First-principles data

CCSD(T)//ωB97X-D3(BJ) run on gaseous Sb(SH)3, name: tris(sulfanyl)antimony (remark: not checked against measurements) finished: vertical ionization energy = 9.12 eV, first adiabatic ionization energy = 8.77 eV, vertical EA = 0.12 eV, adiabatic electron affinity EA_ad = 1.15 eV, vertical detachment energy (VDE) of the anion = 2.66 eV
HSE06 on r2SCAN geometries run on amorphous In-Ga-Zn oxide (In:Ga:Zn = 4:2:3), O atom (bonded to 1 In, 1 Ga and 1 Zn; 2.50 Å from the defect) at an O vacancy holding two H (charge 0; as two H on metals; the missing O was bonded to 3 In; nearest metals In at 2.0 Å, In at 2.2 Å, In at 2.3 Å, Ga at 3.0 Å and Zn at 3.1 Å) (remark: such values missed their lab check; a learned potential made the glass) finished: ¹⁷O quadrupolar coupling constant C_Q = 5.17 MHz
r2SCAN-D4//ωB97X-D3(BJ) run on gas-phase dissociative ionization e⁻ + Rh(MeCp)(C2H4) → Rh(MeCp)⁺ + C2H4 + 2 e⁻ (remark: not checked against measurements) finished: thermodynamic energy threshold E_thr at 0 K = 8.35 eV
RPBE on r2SCAN geometries run on Ru (Fm-3m), Ga on Ru's site at the coherent twin boundary on (111) (remark: not checked against measurements; the reference site may not be converged) finished: segregation energy at the site closest to the fault plane (negative = bound) = 0.149 eV, E_seg at the most stable site near the fault, negative for binding = -0.056 eV
HSE06 ΔSCF on r2SCAN+rVV10 geometries run on dimerized Si(100) (2×1) fully covered by OH/H pairs, one per dimer, with the OH groups in line along one side of the row, surface Si atom (bonded to 3 Si, and to Si of the adsorbate; 1.5 Å below the adsorbate-free surface's top heavy atom) beside reacted Si2H6 (split into SiH3 (on Si) and H4OSi (with OH from the slab, with no bond to the surface)), surface coverage 0.85 nm⁻² (remark: its lab check passed, but had no case like this; other products may be lower) finished: Si 2p3/2 binding energy (referenced to the vacuum level of the adsorbate-free surface, calibrated to one measured line) = 103.82 eV, binding energy offset of the silicon 2p3/2 photoemission peak from the substrate's own peak = 0.14 eV
B3LYP-D4/C-PCM run on the second transition state in the aqueous oxidation of the Si-Si bond of Si(OH)3-SiH3 (a cluster model of silicon) by H2O2, 6 further explicit waters, etchant at 1 mol/L, multistep oxidation; at this point: Si-O forms, Si-Si breaks, O-O breaks and 2 H transfers finished: Si-Si bond distance (bond to the leaving group) = 2.465 Å, magnitude of the imaginary frequency ν‡ = 452 cm-1
HSE06 (partly with r2SCAN force constants) + T-matrix and Boltzmann transport run on beta-silicon nitride, In_Si center, defect charge -3, off-center In resembling an interstitial next to a vacancy, scattering by free carriers excluded, 1e20 defects per cm³, at 300 K within the RTA (remark: the same calculation in r2SCAN missed its lab check on dopants that give free carriers; the defect's scattering is probably a little low; this method makes the pure crystal's conductivity far too high) finished: upper cutoff frequency for 50% of the cumulative phonon thermal conductivity = 3.6 THz, phonon mean-free-path threshold below which 50% of heat conduction occurs = 100 nm
a mean-field microkinetic model on RPBE//rev-vdW-DF2 (worse than guessing on published processes) run on thermal ALD growth of Rh on Rh(111) from alternating pulses of [Rh(Me-amd)(CO)₂] and H₂O, doses: 10 Pa for 2 s then 100 Pa for 10 s, with 5 s purges, Me-amd: N,N'-dimethylacetamidinate (remark: this model missed its lab check; the model has no sink for the precursor's carbon, so any that stays limits growth; near this end, may be a numerical spike; near this end, growth that counts as self-limited may still rise with the dose) finished: bottom of the ALD process temperature window, scan of 50–400 °C = 150 °C
HSE06 run on monoclinic zirconia (P2₁/c, No. 14), (Hᵢ + Al_Zr) complex, ground-state structure at each charge state q (remark: it may have changed its form; not checked against measurements) finished: formation energy at +2% (001) biaxial strain relative to the unstrained crystal, q = 0 = 195 meV
r2SCAN run on amorphous InGaZnO4 (cooled at 270 K/ps), Zn atom (neighbours O at 1.86, 1.90 and 2.00 Å; nearest metal Ga at 3.03 Å; 2.63 Å from the defect) at interstitial H (charge +1; as a hydroxyl; nearest metals Zn at 2.4 Å, Zn at 2.6 Å, In at 2.7 Å, Ga at 3.0 Å and In at 3.0 Å) (remark: not checked against measurements; a learned potential made the glass; includes a lasting rearrangement of the glass; without the cell's charged background, about 0.2 eV higher per unit of positive charge; with the core hole its sign may differ) finished: initial-state ΔBE(Zn 1s) vs. the Zn mean in the defect-free film = 0.53 eV, initial-state zinc 1s core-electron binding energy minus that of the same atom without the defect = 0.70 eV
r2SCAN+rVV10 run on Cu₂O(100) with 5.6×10¹⁴ cm⁻² bridging OH (copper native oxide model), reaction SiMe3(NMe2) → SiMe3* + NMe2* (with further changes of bonds; SiMe3(NMe2) = (dimethylamino)trimethylsilane), 1.43 nm² of surface per supercell (remark: other bonds change too) finished: d(Si–O) of the new bond in the product = 1.64 Å, d(N–Cu) of the new bond in the product = 1.91 Å
PBEsol run on hydroxylated (1̄11) face of monoclinic-phase HfO₂ with singly coordinated OH at 2.3 nm⁻² and bridging OH at 2.3 nm⁻², band of the antisymmetric deformation of CH3 bonded to C (2 modes per cell) at the reacting site after the step O-H* + ZnEt2 → O-ZnEt* + C2H6, computational cell 1.3 nm² in area (remark: such values missed their lab check in r2SCAN+rVV10; the product may have lower forms) finished: intensity-weighted mean harmonic frequency = 1423 cm-1
rev-vdW-DF2 run on IrH(PF₃)₄ on the Al/Ir-terminated (110) surface of IrAl (remark: this method missed its lab check) finished: adsorption energy E_ads (negative = bound) = -0.58 eV, ΔE_f [Ir(s), HF(g), PH₃(g), H₂(g) reference] = -8.18 eV
HSE06-D3(BJ)//r2SCAN+rVV10 run on fluorinated (110) face of rutile-phase SnO₂ carrying 9.3 fluorine atoms per square nanometer, reaction Sn* + F* + Al(CH3)3(g) → Sn(CH3)* + AlF(CH3)2(g) at a top Sn atom (originally bonded to 5 O and 1 F), periodic surface cell, 1.29 nm² in area (remark: not checked against measurements; a state may be metastable; sensitive to the slab's thickness) finished: reaction energy of the ligand uptake step = -1.69 eV
ωB97M-V//ωB97X-D3(BJ) run on the gas-phase protolysis WCl6 + HCOOH → W(HCOO)Cl5 + HCl (remark: this method missed its lab check on activation energies; part of the path wasn't followed, so the barrier may be higher) finished: enthalpy of the singlet transition state relative to the separated reactants at 298 K = 79.9 kJ/mol
r2SCAN+rVV10 run on single Cr adatom on a free-standing pristine 1H-WSe₂ monolayer, saddle-point geometry for through-sheet diffusion finished: distance of the atom from the monolayer mid-plane = 1.50 Å, Bader effective charge of Cr, positive for electron loss = 0.88 e, μ_Cr (Hirshfeld) = 2.70 Bohr magnetons, total magnetisation = 2 Bohr magnetons, shortest Cr–Se distance d_min = 2.25 Å, shortest Cr–W distance d_min = 2.35 Å
r2SCAN-D4//PBE0-D3(BJ) run on the gas-phase reaction AlCl(OiPr)2 → AlCl(OiPr) + OiPr (remark: not checked against measurements) finished: bond dissociation enthalpy at 298 K = 451.9 kJ/mol
r2SCAN run on a Si dangling bond (backed by three Si) near the interface of SiO2 on Si0.75Ge0.25(001) strained to Si, 0.8 Å into the Si0.75Ge0.25 from interface 2, total charge 0, reaction: Si• + H2 → Si-H + H (remark: one path at one site in one model; the released atom ends up bonded, not free; an end point may not be fully relaxed; the path dips below its end; the same calculation in HSE06 missed its lab check) finished: final-state energy relative to the isolated neutral dangling bond and gas-phase H₂ = 0.46 eV
r2SCAN run on interstitial fluorine at the coincidence interface joining the (110) face of tetragonal MoSi₂ to the tantalum-terminated (0001) face of TaN in the WC structure, site of lowest segregation energy, one solute atom per 0.71 nm², near-coincidence match of 4:9 surface cells, in-plane rotation 0.1°, misfit accommodated by straining TaN 2.8% and 2.5% (remark: an idealized interface, with no sites tried inside the TaN) finished: r_min(F–Ta) measured from the solute = 2.00 Å, r_min(F–N) measured from the solute = 2.47 Å, r_min(F–Si) measured from the solute = 2.67 Å, r_min(F–Mo) measured from the solute = 2.71 Å, Bader charge of the F solute = -0.81 e, Voronoi atomic volume of segregated F = 11.1 Å3
HISS run on near-interface oxygen vacancy in a-Al₂O₃/a-InGaZnO₄, 5.1 Å from interface 1 in a-InGaZnO₄, coordinated by 2 Ga and 2 Zn (remark: one site in one model; shallow levels aren't counted; includes a wider rearrangement of the stack; a lower structure may be missing) finished: q for E_VBM ≤ E_F ≤ E_CBM in a-InGaZnO₄ = 2 e
PBEsol run on B2 nickel monoaluminide, Cr_Ni center (remark: not checked against measurements) finished: principal value of the isotropic elastic dipole tensor, P (positive = expansive) = 4.1 eV
ωB97X-D3(BJ) run on gaseous GeMe3(NCO), name: (isocyanato)trimethylgermane finished: Ge–C distance (center to ligand) = 1.941 Å, germanium–nitrogen distance = 1.856 Å, C–Ge–C interatomic angle = 113 deg, minimum C-Ge-N angle = 105 deg, largest C–Ge–N bond angle = 107 deg
HSE06 on r2SCAN geometries run on amorphous In-Ga-Zn-O (In:Ga:Zn = 1:1:2), O atom (bonded to 1 In, 1 Ga and 2 Zn; to 1 In, 1 Ga and 1 Zn without the defect; 3.55 Å from the defect) at interstitial H (charge -1; as H on metal; nearest metals Zn at 1.7 Å, Ga at 1.7 Å, Zn at 2.9 Å, Zn at 3.0 Å and In at 3.3 Å) (remark: such values missed their lab check; a learned potential made the glass; usually not the lowest form at this charge; includes a lasting rearrangement of the glass) finished: ¹⁷O quadrupolar coupling constant C_Q = 2.67 MHz
scalar-relativistic r2SCAN run on phosphorus–lutetium neutral-atom pair in isolation, lowest electronic state found, positive when Lu carries the partial positive charge finished: dipole moment at R = 0.6 Å = 2.78 D, dipole moment at R = 0.7 Å = 3.34 D, dipole moment at R = 0.8 Å = 3.50 D, dipole moment at R = 0.9 Å = 3.39 D, dipole moment at R = 1 Å = 1.63 D, dipole moment at R = 1.1 Å = 1.85 D